First-principles data

Within r2SCAN, cubic YNaK₂F₆ is found to have a heat of formation of -3.56 eV/atom.
Within r²SCAN+rVV10, Ba2Bi2O5 in P21/c is found to have a heat of formation of -2.16 eV/atom.
Within r2SCAN, hexagonal Sn₃Mn₂O₈ in No. 186 is found to have a heat of formation of -1.82 eV/atom.
orthorhombic Eu₃GeO in No. 74 was studied in r2SCAN, where its heat of formation equals -1.65 eV/atom.
monoclinic Mn₅TiP₆O₂₄ in No. 4 was studied in r²SCAN+U, where its heat of formation equals -2.44 eV/atom.
Cs3OCl in Pnma was studied in r2SCAN, where its heat of formation equals -1.59 eV/atom.
Within r²SCAN+U, monoclinic strontium cobalt tungstate is found to have a heat of formation of -2.63 eV/atom.
monoclinic RhSrSb in No. 14 was studied in r²SCAN+rVV10, where its heat of formation equals -0.86 eV/atom.
monoclinic Ni₄GeB in No. 15 was studied in r2SCAN, where its heat of formation equals -0.24 eV/atom.
Within HSE06, gamma-tin nitride is found to have a heat of formation of 0.23 eV/atom.
tetragonal AlMn₂Ge in No. 107 was studied in r2SCAN, where its heat of formation equals -0.12 eV/atom.
orthorhombic BeZr in No. 63 was studied in r2SCAN, where its heat of formation equals -0.09 eV/atom.